Computed values

| Formula | Symmetry | System | Method | Remark | Result |
|---|---|---|---|---|---|
| Sr2MgS3 | P-3m1 | - | PBEsol | - | elastic constant C13 39.36 GPa; elastic constant C33 103.3 GPa; elastic constant C44 41.47 GPa; Poisson's ratio (Hill average) 0.262; longitudinal speed of sound in a polycrystal 5.449 km/s; transverse speed of sound in a polycrystal 3.094 km/s |
| MgRh2Al | Fm-3m, #225 | - | PBEsol | - | density of states within about 0.4 eV of the Fermi level 0.309 states/eV per atom |
| Nb3Ga2C | P4132 | - | HSE06 | - | computed gap between filled and empty levels 0.000 eV |
| YScMn2CSi2 | Cm, #8 | - | PBEsol | - | bulk modulus 146 GPa |
| HfTiN2 | R-3m, #166 | (11-20) surface, 9.3 Å thick film | r2SCAN | - | surface energy 2.9 J/m² |
| CrAuSe4 | P2/m, #10 | neutral Au-site vacancy, 24-atom supercell, referenced to the pure elements | r2SCAN+rVV10 | doubtful: it includes the strain energy of another functional's geometry | formation energy 1.9 eV |
| BaCoSi | P4/nmm, #129 | - | GAM | - | density of states within about 0.2 eV of the Fermi level 0.649 states/eV per atom; spin polarisation near the Fermi level -24.81 %; largest spin moment on one atom 0.021 μB |
| LaIn2Sn | P4/mmm, #123 | Ba dopant on a La site, 1-in-8 replacement | rev-vdW-DF2 | doubtful: it includes the strain energy of another functional's geometry | substitution energy 0.8 eV |